Computed values

At the r²SCAN+rVV10 level, S<sub>3</sub>SbSc in Pnma, no. 62 (temperature: 300) shows a LTC in the direction of easiest heat flow at 300 K from the phonon Boltzmann equation at the r2SCAN level of 5.29 W/m·K, a Tr(κ<sub>L</sub>)/3 of the isotopically pure material at 300 K (BTE, r2SCAN functional) of 2.67 W/m·K, a τ<sub>4ph</sub>⁻¹/τ<sub>tot</sub>⁻¹ for heat-carrying modes (r2SCAN-BTE, T = 300 K) of 11.2 %, a κ-weighted median phonon MFP (r2SCAN, BTE, 300 K) of 13.1 nm, a lattice contribution to the thermal conductivity along a at 300 K (Boltzmann transport, r2SCAN functional) of 1.50 W/m·K and a lattice thermal conductivity along the b axis at 300 K (BTE, r2SCAN) of 5.29 W/m·K.
At the r²SCAN level, the D019 GaMn<sub>3</sub> (10-10) surface shows a surface formation energy of 1.32 J/m2.
At the r²SCAN+rVV10 level, LiTe<sub>4</sub>Y<sub>3</sub> in R-3m, no. 166 shows a calculated density of 5.69 g/cc, a decomposition energy ΔE<sub>d</sub> (compound minus competing phases) of 23 meV/atom, a cohesive energy E<sub>c</sub> of 4.62 eV per atom and a DOS(E<sub>F</sub>) of 0.37 per eV per atom.
At the HSE06 level, BCa<sub>2</sub>N in P2<sub>1</sub>/c, no. 14 (temperature: 300) (remark: without scattering by electrons; metallic, and in good metals electrons carry most of the heat; the lattice part leaves out scattering by electrons, so may be too high) shows a BTE-calculated κ<sub>latt</sub> in the direction of easiest heat flow at 300 K (DFT-HSE06) of 8.91 W/m·K, an average isotopically pure lattice thermal conductivity at 300 K (BTE, HSE06) of 6.00 W/m·K, a lattice thermal conductivity κ<sub>a</sub> at 300 K (Boltzmann transport, HSE06 hybrid functional) of 4.16 W/m·K, a lattice thermal conductivity κ<sub>b</sub> at 300 K from HSE06 BTE calculations of 4.67 W/m·K and a lattice part of the thermal conductivity parallel to c at 300 K (Boltzmann transport theory, HSE06 hybrid DFT) of 8.91 W/m·K.
At the Meep, on r²SCAN level, B<sub>5</sub>Os<sub>3</sub>Y<sub>2</sub> in C2, no. 5 shows an ER of the wire-grid polarizer (WGP) at 365 nm of 32.2 dB and a wire-grid polarizer transmittance at 365 nm of 64 %.
At the r²SCAN, from the Fermi surface level, Al<sub>3</sub>CNb<sub>3</sub> in Fd-3m, no. 227 shows a mean free-carrier plasma frequency ω<sub>pl</sub> of 2.55 eV.
At the r²SCAN level, B<sub>2</sub>Nb<sub>2</sub>Ta in P4/mbm, no. 127 (wavelength: 633, thickness: 10) shows a minimum plasma frequency over polarization directions of 4.16 eV, a ratio of the second-largest to the largest principal plasma energy of 0.76, a reflectance at 633 nm of 53 %, a plasmonic quality factor −ε<sub>1</sub>/ε<sub>2</sub> at 633 nm of 0.00, a lightness index L* of 78 and a CIELAB a* of -1.
At the r²SCAN+rVV10 level, the Ca<sub>2</sub>GeS<sub>4</sub> (2 1 1) surface in Pnma, no. 62 shows a surface formation energy of 0.74 J/m2.
At the HSE06 level, Ba<sub>2</sub>Bi<sub>2</sub>Ca<sub>2</sub>S in I4/mmm, no. 139 shows a calculated energy band gap of 1.02 eV.
At the strained cells' stresses (r²SCAN) level, lithium aluminum telluride in I-42d, no. 122 shows a longitudinal modulus used as AMSET input of 50 GPa.
According to r²SCAN, L12 NbRu<sub>3</sub> has a cell volume per atom of 14.5 Å3/atom.
According to r²SCAN+rVV10, for the best-conducting or the mean polarisation, In<sub>2</sub>La<sub>5</sub> in Ibam, no. 72 has a ħω_p of the lowest plasmon (most conductive polarisation or polarisation average) of 11.18 eV.